Calculated properties

Formula	Space group	Method	Result	expt.
PrScO3	Pnma	r2SCAN	density ρ 5.91 g/cc; decomposition energy (negative if stable) -60 meV/atom	density = 5.965 g/cm³ (perovskite, from unit-cell volume)
AsCsS2Y2	P-3m1	r2SCAN	density ρ 4.49 g/cc; decomposition energy (negative if stable) 7 meV/atom; cohesive energy per atom 4.98 eV/atom	-
GaGe7Sc3TeZr6	Pmmn	r2SCAN+rVV10	density ρ 6.59 g/cc; decomposition energy (negative if stable) 38 meV/atom; cohesive energy per atom 5.52 eV/atom; N(EF) 0.45 per eV per atom	-
FIPt2Sb2Sr3	R3m	r2SCAN+rVV10	density ρ 6.80 g/cc; decomposition energy (negative if stable) 131 meV/atom; cohesive energy per atom 4.53 eV/atom; N(EF) 0.35 per eV per atom	-
KLa7Pt2Rh2Te6	P-3m1	r2SCAN+D4	density ρ 7.12 g/cc; decomposition energy (negative if stable) 47 meV/atom; N(EF) 0.50 per eV per atom	-
Bi2Cs3Cu3O6	R-3m	r2SCAN+rVV10	density ρ 5.85 g/cc; decomposition energy (negative if stable) 102 meV/atom; cohesive energy per atom 3.73 eV/atom	-
Al3W	C2/m	r2SCAN	density ρ 7.35 g/cc; decomposition energy (negative if stable) -4 meV/atom; cohesive energy per atom 4.89 eV/atom; N(EF) 0.04 per eV per atom	-
In6Ni12TaTe12	P21/m	r2SCAN+rVV10	density ρ 8.15 g/cc; decomposition energy (negative if stable) 61 meV/atom; cohesive energy per atom 3.89 eV/atom; N(EF) 0.71 per eV per atom	-
CuISiSr2	P63/mmc	r2SCAN+rVV10	density ρ 4.60 g/cc; decomposition energy (negative if stable) -80 meV/atom; cohesive energy per atom 3.82 eV/atom	-
Be3CaO4	Ama2	r2SCAN	density ρ 2.83 g/cc; decomposition energy (negative if stable) 63 meV/atom; cohesive energy per atom 6.06 eV/atom	-
Pd7Sc	Fm-3m	r2SCAN	density ρ 10.74 g/cc; decomposition energy (negative if stable) 12 meV/atom; cohesive energy per atom 4.54 eV/atom; N(EF) 0.89 per eV per atom	-
Ga16SbY7	P6/mmm	r2SCAN	density ρ 6.13 g/cc; decomposition energy (negative if stable) 88 meV/atom; cohesive energy per atom 3.82 eV/atom; N(EF) 0.38 per eV per atom	-